| Formula | Case | Method | Remark | Isotropic ¹⁷O hyperfine coupling [MHz] | Principal ¹⁷O hyperfine value (smallest in size) [MHz] | Principal ¹⁷O hyperfine value (middle in size) [MHz] | Principal ¹⁷O hyperfine value (largest in size) [MHz] |
|---|---|---|---|---|---|---|---|
| a-InGaZnO4 (low density, 5.24 g/cc) | O atom (neighbours Ga at 1.84 Å (which has 3 O), Zn at 1.97 Å (4 O), In at 2.07 Å (5 O); 2.83 Å from the defect) at an O vacancy (charge +1; the missing O was bonded to 1 In, 1 Ga and 1 Zn; nearest metals Ga at 1.6 Å, Zn at 2.4 Å, In at 3.3 Å, Zn at 3.3 Å and Zn at 3.4 Å) | HSE06 on r2SCAN geometries | not checked against measurements; a learned potential made the glass; this form is never the stable one in HSE06 | -50.7 | -37.3 | -38.5 | -76.4 |